NbGa₃ (001)/KPrS₂ (101̄4) Schottky contact / r2SCAN+rVV10 with HSE06 band edges (remark: this method failed a lab check: a barrier's change between two metals on one substrate; 4f levels left out) / Φ_Bn 0.85 eV / Φ_Bp 2.22 eV
Cu(001) on Ga2O3(100) (β-gallia structure) / r2SCAN+rVV10 with HSE06 band edges / Φ_Bn 0.48 eV [observed: Cu on Ga2O3 (β): Schottky barrier for electrons 1.32 eV (film, 1.6e+18 carriers per cm³, n-type, sputtered contact on PLD epilayer, ideality factor 1.03, I-V)]
Fd-3m YNi2(110) on I-42m Cu2ZnGeSe4(101) / r2SCAN+rVV10 with HSE06 band edges (remark: this method failed a lab check: a barrier's change between two metals on one substrate) / Φ_Bn 0.05 eV / Φ_Bp 0.74 eV
Si→B substitution at the CoSi₂(001)/Si(001) interface (7-fold coordination model), 1.69×10¹⁴ cm⁻² / r²SCAN (remark: another sort of site lies lower; an idealized interface; this method failed its lab check) / barrier height for electrons (Φ_B,n) 0.70 eV / p-type Schottky barrier height 0.07 eV
amorphous AlSmO3 on GaN / r2SCAN with hybrid band edges (remark: a learned potential made the glass; this method failed a lab check: barrier for electrons; 4f levels left out) / CBM of AlSmO₃ relative to GaN 1.905 eV
Pm-3m HoRh(110) on Cmcm InBr(010) / r2SCAN+rVV10 with HSE06 band edges (remark: this method failed a lab check: a barrier's change between two metals on one substrate; 4f levels left out) / Φ_Bn 0.09 eV / Φ_Bp 1.22 eV
Au (100)–ML PdS₂ interface / r2SCAN+rVV10 with HSE06 band edges (remark: this method failed a lab check: a barrier's change between two contacts, against spectra) / Φ_Bn 0.585 eV / Φ_Bp 1.652 eV
TiSi/Si (100) contact, with segregated Bi / r2SCAN with HSE06 band edges (remark: this method failed its lab check) / Φ_Bn 0.36 eV / Φ_Bp 0.76 eV
Ni₃Si (110)/CuAlTe₂ (110) Schottky contact / r2SCAN+rVV10 with HSE06 band edges (remark: this method failed a lab check: a barrier's change between two metals on one substrate) / Φ_Bn 1.29 eV / Φ_Bp 0.82 eV
amorphous Si0.7Zr0.3O1.45N0.36 on monolayer WSe2 / r2SCAN with hybrid band edges (remark: a learned potential made the glass; this method failed its lab check) / CBM of Si₀.₇Zr₀.₃O₁.₄₅N₀.₃₆ relative to WSe₂ 1.341 eV / VBM of WSe₂ relative to Si₀.₇Zr₀.₃O₁.₄₅N₀.₃₆ 3.385 eV
Ir/GaN (101̄0) contact / r2SCAN with HSE06 band edges (remark: this method failed its lab check) / Φ_Bn 1.51 eV / Φ_Bp 1.64 eV [observed: Ir on GaN: Schottky barrier for electrons 1.12 eV]
amorphous Si1O1.71N0.19 on monolayer WSe2 / r2SCAN with hybrid band edges (remark: a learned potential made the glass; this method failed its lab check) / CBM of Si₁O₁.₇₁N₀.₁₉ relative to WSe₂ 2.07 eV / VBM of WSe₂ relative to Si₁O₁.₇₁N₀.₁₉ 4.713 eV
V (110)/Hf-terminated SrHfO₃ (010) (orthorhombic perovskite structure) / r2SCAN+rVV10 with HSE06 band edges / Φ_Bn 1.58 eV
Zn on AlP(001) / r2SCAN with HSE06 band edges (remark: this method failed a lab check: a barrier's change between two contacts on one III–V crystal; this method failed a lab check: a barrier's change between two nitrides or other such compounds on Si or Ge) / Φ_Bn 0.81 eV / Φ_Bp 1.45 eV
tetragonal MoO₂ (100)/ilmenite-type CaSnO₃ (0001) Schottky contact / r2SCAN+rVV10 with HSE06 band edges (remark: this method failed a lab check: a barrier's change between two metals on one substrate) / Φ_Bn 3.87 eV / Φ_Bp 0.93 eV
LaTe/AlGaSb₂ (001) contact / r2SCAN with HSE06 band edges (remark: this method failed its lab check) / Φ_Bn 0.96 eV / Φ_Bp -0.11 eV